Computed values

tetragonal Ti-Nb-Sn compound TiNbSn4 (space group I4/mcm), neutral point defect V_Ti, 24-atom cell
functional: DFT-r2SCAN
density of states within about 0.4 eV of the Fermi level: 0.471 states/eV per atom

tetragonal Sr2IrPt3Ge4 (strontium iridium platinum germanide) (space group P-4m2), neutral point defect Ge_i, 30-atom cell
functional: DFT-r2SCAN
density of states within about 0.4 eV of the Fermi level: 0.399 states/eV per atom

monoclinic Ag8Si (silver silicide) (space group C2/m)
functional: HSE12s
remark: doubtful
density of states within about 0.4 eV of the Fermi level: 0.224 states/eV per atom

orthorhombic TmAgSe2 (thulium silver selenide) (space group P212121)
functional: MS-PBEl
density of states within about 0.4 eV of the Fermi level: 0.901 states/eV per atom
spin polarisation near the Fermi level: -64.54 %
largest spin moment on one atom: 1.670 μB

monoclinic Cr-Pt compound CrPt5 (space group Cm)
functional: DFT-PBEsol
density of states within about 0.4 eV of the Fermi level: 1.314 states/eV per atom
spin polarisation near the Fermi level: 28.49 %
largest spin moment on one atom: 1.953 μB

tetragonal Cr-Zn compound CrZn6 (space group I4/mmm), point defect Ni_Zn (site 1 of 2), 1 in 24
functional: DFT-r2SCAN
density of states within about 0.4 eV of the Fermi level: 0.361 states/eV per atom
spin polarisation near the Fermi level: 1.24 %
net spin moment of the cell: 0.919 μB
largest spin moment on one atom: 3.068 μB

rhombohedral Mg-Ag-Al compound Mg3Ag2Al7 (space group R-3m)
functional: r2SCAN+SOC
density of states within about 0.4 eV of the Fermi level: 0.316 states/eV per atom

tetragonal Sr-Pt-Ga compound SrPt3Ga4 (space group P4/mmm)
functional: rVV10
density of states within about 0.4 eV of the Fermi level: 0.438 states/eV per atom

monoclinic La-Zn-Sn compound La2Zn5Sn (space group P21/m), point defect Ca_La (15-fold site), 1 in 8
functional: DFT-HSE06
density of states within about 0.4 eV of the Fermi level: 0.376 states/eV per atom

hexagonal BaSi2 (barium silicide) (space group P6/mmm), point defect Rb_Ba, 1 in 12
functional: DFT-PBEsol
density of states within about 0.4 eV of the Fermi level: 0.530 states/eV per atom

orthorhombic ordered TiW0.5Mo0.5Te4 (space group Pmm2)
functional: r2SCAN-L
density of states within about 0.4 eV of the Fermi level: 0.681 states/eV per atom

MnB (space group Cmcm), Cu substituting for Mn, 1 in 12
functional: DFT-PBEsol
density of states within about 0.4 eV of the Fermi level: 0.641 states/eV per atom
spin polarisation near the Fermi level: 16.95 %
net spin moment of the cell: 16.73 μB
largest spin moment on one atom: 1.744 μB

trigonal Hf3S3Se2Te (space group P3m1), neutral point defect S_Te, 36-atom cell
functional: mBEEF
density of states within about 0.4 eV of the Fermi level: 0.119 states/eV per atom

tetragonal U2N2Te (space group I4/mmm), point defect C_N, 1 in 10
functional: DFT (LDA)
density of states within about 0.4 eV of the Fermi level: 1.821 states/eV per atom
spin polarisation near the Fermi level: 80.43 %
net spin moment of the cell: 18.88 μB
largest spin moment on one atom: 1.441 μB

rhombohedral Y8Pt3PSe4 (space group R-3m)
functional: MS-PBEl
density of states within about 0.4 eV of the Fermi level: 0.616 states/eV per atom

B20 NiSi (space group P213), point defect Be_Ni, 1 in 16
functional: DFT-PBEsol
density of states within about 0.4 eV of the Fermi level: 0.391 states/eV per atom